Simulation summary

compound; space group; method; electron density-of-states effective mass [m_0]; effective density of states at the conduction band edge at 300 K [cm^-3]; energy difference between the first and second conduction bands [eV]; valence-band hole effective mass [m_0]; effective hole mass for density of states calculations [m_0]; valence band effective density of states N_v at 300 K [cm^-3]
Sn2OBrF; Cmme, orthorhombic; DFT-r2SCAN; 0.34; 5e+18; 0.42; 1.1; 2.5; 1e+20